crystal	system	method	remark	result
amorphous Ga-Zn oxide (Ga:Zn = 1:1)	Ga atom (bonded to 4 O; 3.91 Å from the defect) at interstitial H (charge -1; as H on metal; nearest metals Zn at 1.6 Å, Zn at 1.8 Å, Ga at 3.1 Å, Ga at 3.1 Å and Zn at 3.3 Å)	r2SCAN	such values missed their lab check; a learned potential made the glass; usually not the lowest form at this charge; the sign means little, as η is near 1	quadrupole coupling C_Q of ⁷¹Ga 13.7 MHz; field-gradient asymmetry η 0.94
amorphous In-Ga-Zn oxide (In:Ga:Zn = 1:4:1)	Ga atom (bonded to 5 O; 3.58 Å from the defect) at an O vacancy holding two H (charge 0; as two H on metals; the missing O was bonded to 1 In, 1 Ga and 1 Zn; nearest metals Ga at 1.7 Å, Zn at 2.1 Å, In at 2.3 Å, Ga at 3.3 Å and Ga at 3.7 Å)	LAK on r²SCAN geometries	such values missed their lab check; a learned potential made the glass	quadrupole coupling C_Q of ⁷¹Ga 14.9 MHz
amorphous ternary oxide containing indium and gallium in a mole ratio of 1 to 5	Ga atom (bonded to 6 O; 3.62 Å from the defect) at an O vacancy (charge +2; the missing O was bonded to 3 Ga; nearest metals Ga at 1.9 Å, Ga at 1.9 Å, Ga at 2.0 Å, Ga at 3.5 Å and Ga at 3.6 Å)	LAK on r²SCAN geometries	such values missed their lab check; a learned potential made the glass	quadrupole coupling C_Q of ⁷¹Ga -21.4 MHz
amorphous ternary oxide containing indium and gallium in a mole ratio of 1 to 2	Ga atom (neighbours O at 1.85, 1.87 and 1.88 Å; H at 1.60 Å; nearest metal Ga at 3.06 Å; 1.6 Å from the defect) at an O vacancy holding one H (charge +1; as H on metal; the missing O was bonded to 1 In and 2 Ga; nearest metals Ga at 1.8 Å, Ga at 1.9 Å, In at 2.1 Å, Ga at 3.0 Å and Ga at 3.3 Å)	HSE06 on r²SCAN geometries	such values missed their lab check; a learned potential made the glass	quadrupole coupling C_Q of ⁷¹Ga 16.5 MHz; field-gradient asymmetry η 0.60
amorphous indium gallium zinc oxide with an atomic ratio of In:Ga:Zn = 3:1:2	Ga atom (bonded to 4 O; 3.88 Å from the defect) at an O vacancy (charge 0; the missing O was bonded to 4 In; nearest metals In at 2.0 Å, In at 2.1 Å, In at 2.2 Å, In at 2.6 Å and Ga at 3.5 Å)	r2SCAN	such values missed their lab check; a learned potential made the glass; includes a lasting rearrangement of the glass	quadrupole coupling C_Q of ⁷¹Ga 12.1 MHz; field-gradient asymmetry η 0.33
amorphous ternary oxide containing indium and gallium in a mole ratio of 2 to 1	Ga atom (bonded to 5 O; 4.00 Å from the defect) at an O vacancy (charge +2; the missing O was bonded to 2 In and 1 Ga; nearest metals In at 2.2 Å, In at 2.2 Å, Ga at 2.9 Å, In at 3.1 Å and Ga at 3.2 Å)	HSE06 on r²SCAN geometries	such values missed their lab check; a learned potential made the glass	quadrupole coupling C_Q of ⁷¹Ga -21.4 MHz
amorphous ternary oxide containing indium and gallium in a mole ratio of 1 to 1	Ga atom (with a share of the trapped electrons; neighbours O at 1.89, 1.90 and 1.94 Å; nearest metal In at 2.66 Å; 1.97 Å from the defect) at an O vacancy holding one H (charge -1; as H on metal; the missing O was bonded to 1 In and 2 Ga; nearest metals Ga at 2.0 Å, Ga at 2.2 Å, In at 2.3 Å, In at 2.8 Å and In at 3.5 Å)	r2SCAN	such values missed their lab check; a learned potential made the glass; metals trap two of the electrons, and in HSE06 such forms are almost never as stable as charge +1; includes a lasting rearrangement of the glass	quadrupole coupling C_Q of ⁷¹Ga -24.3 MHz; field-gradient asymmetry η 0.34
amorphous ternary oxide containing gallium and zinc in a mole ratio of 2 to 1	Ga atom (bonded to 4 O; 3.49 Å from the defect) at an O vacancy (charge +2; the missing O was bonded to 2 Ga and 1 Zn; nearest metals Zn at 2.2 Å, Ga at 2.7 Å, Ga at 3.3 Å, Ga at 3.5 Å and Zn at 3.5 Å)	HSE06 on r²SCAN geometries	such values missed their lab check; a learned potential made the glass; the sign means little, as η is near 1	quadrupole coupling C_Q of ⁷¹Ga 15.2 MHz
amorphous ternary oxide containing gallium and zinc in a mole ratio of 5 to 1	Ga atom (bonded to 5 O; 2.95 Å from the defect) at interstitial H (charge -1; as H on metal; nearest metals Ga at 1.6 Å, Zn at 2.2 Å, Zn at 2.8 Å, Ga at 2.9 Å and Ga at 3.0 Å)	LAK on r²SCAN geometries	such values missed their lab check; a learned potential made the glass; usually not the lowest form at this charge; the sign means little, as η is near 1	quadrupole coupling C_Q of ⁷¹Ga -7.2 MHz
amorphous indium gallium zinc oxide with an atomic ratio of In:Ga:Zn = 1:1:2	Ga atom (bonded to 4 O; 2.80 Å from the defect) at interstitial H (charge +1; as a hydroxyl; nearest metals Zn at 2.4 Å, Zn at 2.6 Å, Ga at 2.6 Å, In at 2.8 Å and Ga at 2.8 Å)	LAK on r²SCAN geometries	such values missed their lab check; a learned potential made the glass	quadrupole coupling C_Q of ⁷¹Ga 9.3 MHz
amorphous Ga2O3	Ga atom (bonded to 4 O at 1.81 to 1.89 Å), defect-free, quenched sample 6	HSE06 on r²SCAN geometries	such values missed their lab check; a learned potential made the glass	quadrupole coupling C_Q of ⁷¹Ga -19.4 MHz
amorphous ternary oxide containing gallium and zinc in a mole ratio of 1 to 2	Ga atom (bonded to 4 O; 3.93 Å from the defect) at an O vacancy holding two H (charge 0; as two H on metals; the missing O was bonded to 4 Zn; nearest metals Zn at 1.6 Å, Zn at 1.8 Å, Zn at 2.3 Å, Zn at 2.6 Å and Zn at 3.4 Å)	HSE06 on r²SCAN geometries	such values missed their lab check; a learned potential made the glass	quadrupole coupling C_Q of ⁷¹Ga 12.3 MHz
amorphous indium gallium zinc oxide with an atomic ratio of In:Ga:Zn = 3:2:1	Ga atom (bonded to 5 O at 1.87 to 2.07 Å), defect-free, quenched sample 3	HSE06 on r²SCAN geometries	such values missed their lab check; a learned potential made the glass	quadrupole coupling C_Q of ⁷¹Ga 19.4 MHz
amorphous In-Ga-Zn oxide (In:Ga:Zn = 2:3:1)	Ga atom (bonded to 5 O at 1.85 to 2.33 Å), defect-free, quenched sample 4	HSE06 on r²SCAN geometries	such values missed their lab check; a learned potential made the glass; the sign means little, as η is near 1	quadrupole coupling C_Q of ⁷¹Ga -16.5 MHz
amorphous indium gallium zinc oxide with an atomic ratio of In:Ga:Zn = 1:1:4	Ga atom (bonded to 4 O; 3.47 Å from the defect) at interstitial H (charge +1; as a hydroxyl; nearest metals Zn at 2.4 Å, Ga at 2.4 Å, Zn at 2.6 Å, In at 2.7 Å and Ga at 2.8 Å)	HSE06 on r²SCAN geometries	such values missed their lab check; a learned potential made the glass; includes a lasting rearrangement of the glass	quadrupole coupling C_Q of ⁷¹Ga 17.2 MHz
amorphous In-Ga-Zn oxide (In:Ga:Zn = 1:3:2)	Ga atom (bonded to 4 O; 3.91 Å from the defect) at interstitial H (charge -1; as H on metal; nearest metals Zn at 1.8 Å, In at 2.0 Å, Zn at 2.0 Å, Ga at 3.1 Å and Zn at 3.6 Å)	r2SCAN	such values missed their lab check; a learned potential made the glass; usually not the lowest form at this charge; includes a lasting rearrangement of the glass	quadrupole coupling C_Q of ⁷¹Ga 16.9 MHz; field-gradient asymmetry η 0.35
amorphous InGaZnO4 of low density (4.75 g/cm³)	Ga atom (bonded to 5 O; 3.46 Å from the defect) at an O vacancy (charge +2; the missing O was bonded to 1 In, 1 Ga and 2 Zn; nearest metals Zn at 1.9 Å, Ga at 2.2 Å, In at 2.6 Å, Zn at 2.7 Å and Zn at 3.0 Å)	LAK on r²SCAN geometries	such values missed their lab check; a learned potential made the glass; includes a lasting rearrangement of the glass	quadrupole coupling C_Q of ⁷¹Ga -20.6 MHz